DFT results

When the aqueous cleavage of the Si-H bond of Si(OSiH3)3-H (a cluster model of silicon's native oxide) by OH⁻ with N(CH3)4⁺ (3 further explicit waters, etchant at 1 mol/L, its parts already together, associative path) is calculated with ωB97M-V/C-PCM//B3LYP-D4 (remark: this method missed its lab check), the Gibbs free energy of the reactant complex relative to the separated reactants at 25 °C is 37.6 kJ mol⁻¹, the relative Gibbs energy of TS1 (Si-O formation, 25 °C, separated reactants taken as zero) is 38.9 kJ mol⁻¹, the free energy of intermediate 1 (adduct) at 25 °C with respect to the separated reactants is -14.6 kJ mol⁻¹, the ΔG‡(TS2) with respect to the separated reactants for Si–H bond scission at 25 °C is 43.3 kJ mol⁻¹, the second-intermediate free energy referenced to the free reactants (bond broken, entering group bonded to the centre, 25 °C) is 8.1 kJ mol⁻¹ and the ΔG‡ for H transfer via TS3 measured from the separated reactants at 25 °C is 23.4 kJ mol⁻¹.
We ran rev-vdW-DF2//PBE0-D3(BJ) on the gas-phase reaction Al(N(CH3)2)2(CH3O) → Al(N(CH3)2)(CH3N)(CH3O) + CH3 (remark: not checked against measurements) and found that its enthalpy of reaction at 298 K is 356.0 kJ mol⁻¹.
When a vacancy of Hf in monoclinic HfO2 (P21/c) (charge -3, spin 1/2, about C1 symmetry, nucleus: O with 2 Hf at 2.05 to 2.09 Å and 1 O at 2.20 Å, with the most spin) is calculated with HSE06 (remark: this charge is never the stable one), the principal component of A(¹⁷O) with the smallest absolute value is 73.3 MHz, the oxygen-17 hyperfine interaction tensor eigenvalue with the middle absolute value is 76.1 MHz, the ¹⁷O HFC principal value Aii (greatest in magnitude) is -288 MHz and the core contribution to the ¹⁷O Fermi contact term is 104 MHz.
When (benzene)(1,3-cyclohexadiene)ruthenium adsorbed on a full inhibitor layer of acetic acid (bound by AcOH + NH2* → C2H3O2* + NH3; 4.3 per nm²) on a-Si3N4 with 4.3 NH2/nm² and 4.3 NH/nm² (1.16 nm² cell) is calculated with transition-state theory on optB88-vdW//r2SCAN+rVV10 (remark: not checked against measurements; one patch of a glass that a learned potential made; the slab has a lower form; with estimated vibrations), the Arrhenius activation energy for molecular desorption (250 °C) is 0.91 eV, the base-10 logarithm of the rate constant for desorption of the intact molecule in s⁻¹ at 150 °C is 7.1, the base-10 logarithm of the rate constant for desorption of the intact molecule in s⁻¹ at 250 °C is 9.2 and the base-10 logarithm of the rate constant for desorption of the intact molecule in s⁻¹ at 350 °C is 10.6.
We ran HSE06 on r2SCAN geometries on an In atom (neighbours O at 2.05, 2.15, 2.17, 2.17 and 2.25 Å; nearest metal Ga at 3.09 Å; 4.56 Å from the defect) at an O vacancy (charge +1; the missing O was bonded to 2 In and 1 Ga; nearest metals Ga at 2.0 Å, In at 2.3 Å, In at 2.7 Å, Zn at 3.6 Å and Ga at 3.8 Å) in amorphous mixed oxide of indium, gallium and zinc in the atomic proportions 10:1:1 (remark: not checked against measurements; a learned potential made the glass; this method's Ga and In couplings were 30 to 70% too small in two measured radicals; the isotropic part lacks core polarization; this form is never the stable one in HSE06) and found that its A_iso(¹¹⁵In) is 178 MHz, its smallest-magnitude eigenvalue of the In-115 hyperfine matrix is 176 MHz, its middle eigenvalue of the In-115 hyperfine matrix (ordered by magnitude) is 176 MHz and its A_max(¹¹⁵In) (hyperfine principal value of largest magnitude) is 182 MHz.
We ran r2SCAN+rVV10 on the reaction O-HfI3* + H2O + H2O → O-HfI2(OH)* + HI + H2O (co-reactant's ligand exchange; following O-H* + HfI4 → O-HfI3* + HI; the grafted Hf is bonded to one O and one OH of the surface) on SiO2(101) surface (α-cristobalite) bearing 4.9 OH/nm² as single silanols (1.63 nm² cell) (remark: not checked against measurements) and found that its co-adsorption energy of the two molecules in the initial state, with negative values meaning binding is -1.85 eV and its E_rxn (separated products vs. separated reactants) is 0.05 eV.
We ran ωB97M-V//ωB97X-D3(BJ) on gaseous Al(acac)2 (name: bis(acetylacetonato)aluminium) and found that its C 2p character of the vertically ionized orbital is 70 %, its O 2p character of the vertically ionized orbital is 18 %, its H 1s character of the vertically ionized orbital is 9 %, its contribution from outside the free atoms' occupied shells to the orbital emptied by vertical ionisation is 4 % and its RMS radius of the orbital vacated by vertical ionization is 2.0 Å.
We ran LDA on HfO2 with the monoclinic P21/c structure and 3.12% cationic substitution by Ti (stress-free, one quasi-random Hf31TiO64 cell) (remark: not checked against measurements) and found that its energy relative to the polar orthorhombic Pca2_1 phase is -51.7 meV per formula unit.
We ran PBE0-D3(BJ)//ωB97X-D3(BJ) on the gas-phase dissociative ionization e⁻ + AsH2(NEt2) → AsH(NEt2)⁺ + H + 2 e⁻ (remark: not checked against measurements) and found that its reaction threshold energy from thermochemistry at 0 K is 9.31 eV.
We ran transition-state theory on PBE0-D3(BJ) on the gas-phase reaction Ti(OiPr)4 + H2S → Ti(OiPr)3(SH) + iPrOH (remark: not checked against measurements; the saddle lies below the separated products; the barrier from the reactants' complex may be much higher) and found that its log10 of the rate per molecule in s⁻¹ at a co-reactant partial pressure of 100 Pa and 200 °C is -0.9, its log10 of the rate per molecule in s⁻¹ at a co-reactant partial pressure of 100 Pa and 300 °C is -0.5 and its log10 of the rate per molecule in s⁻¹ at a co-reactant partial pressure of 100 Pa and 400 °C is -0.1.
We ran transition-state theory on ωB97M(2)//PBE0-D3(BJ) on the gas-phase reaction PH2(NEt2) → PH + HNEt2 (remark: not checked against measurements; the products need a change of spin) and found that its log10 of the high-pressure-limit rate constant in s⁻¹ at 200 °C is -10.6, its log10 of the high-pressure-limit rate constant in s⁻¹ at 300 °C is -6.4 and its log10 of the high-pressure-limit rate constant in s⁻¹ at 400 °C is -3.4.
When gaseous HCOF (name: formyl fluoride) is calculated with PBE0-D3(BJ)//ωB97X-D3(BJ), the vertical ionisation energy (VIE) is 12.50 eV and the IP_ad is 12.11 eV.
We ran PBE0-D3(BJ) on gaseous NiBr2 and found that its r(Ni-Br) between the central atom and the ligand is 2.190 Å, its q(Ni) of the central atom, IAO is 1.04 e and its q_Bader(Ni), central atom is 0.93 e.
When NCCN* → CCN* + N* on Rh(111) is calculated with optB88-vdW//rev-vdW-DF2 (remark: the same calculation in rev-vdW-DF2 missed its lab check), the activation energy from the adsorbed reactant is 0.79 eV.
When an In atom (bonded to 4 O and 1 H; to 6 O without the defect; 1.93 Å from the defect) at an O vacancy holding two H (charge 0; as two H on metals; the missing O was bonded to 2 In and 2 Zn; nearest metals Zn at 2.1 Å, In at 2.2 Å, Zn at 2.6 Å, In at 3.2 Å and Ga at 3.4 Å) in amorphous InGaZnO4 of low density (5.24 g/cm³) is calculated with r²SCAN (remark: not checked against measurements; a learned potential made the glass; includes a lasting rearrangement of the glass; with the core hole its sign may differ), the initial-state contribution to the In 1s binding energy shift from the average over In atoms in the defect-free film is 0.37 eV and the initial-state In 1s core-level binding energy shift relative to the same atom in the defect-free structure is 0.26 eV.
We ran RPBE//r2SCAN+rVV10 on an inhibitor layer of ethanol (bound by EtOH → C2H5O* + ½ H2) on bare Pt(111) surface (1.67 nm² cell) (remark: r2SCAN+rVV10 missed its lab check on layers' densities and losses) and found that its number of molecules per unit area at saturation (until sites run out or further molecules gain over 0.5 eV less than the first) is 3.6 molecules per nm².